Simulation summary

## TlHo2As3O12 [Fddd]
r2SCAN+rVV10 results
m_e*: 0.55 m0

## Sr4Sm4Ga3AlO16 [P-1]
r2SCAN, over all directions results
m_e*: 0.69 m0

## TiO2 [Pbcn]
r2SCAN, over all directions results
m_e*: 1.78 m0
experimental value: TiO2 (anatase, I41/amd): electron mass = 1 m_e (smallest effective mass, slightly oxygen-deficient)

## orthorhombic BeSiN2 [Pna21]
r²SCAN results
m_e*: 0.48 m0

## TbKCl4 [P4/nbm]
r2SCAN+rVV10 results
m_e*: 1.30 m0

## PdCd7Ag16Si8Se24S8 [Cm]
r2SCAN, without spin-orbit coupling, over all directions results
m_e*: 0.73 m0

## ordered CuAlTe0.5S1.5 [C2]
r2SCAN, without spin-orbit coupling, over all directions results
m_e*: 0.30 m0

## InScO3 [R-3]
HSE06 with spin-orbit coupling where it matters, over all directions results
m_e*: 0.46 m0